First-principles data

Compound, Case, Method, Remark, "Core-level S 2p3/2 binding energy (from the vacuum level of the adsorbate-free surface, calibrated to one measured line) [eV]"
α-quartz SiO₂(0001) with a geminal silanol density of 9.7 nm⁻², "S atom (bonded to O and Si of the surface) of reacted atomic S (turned into HOS (with OH from the slab, on Si)), coverage 0.70 per nm²", r²SCAN ΔSCF on r²SCAN+rVV10 geometries, "its lab check passed, but had no case like this; other products may be lower", 169.54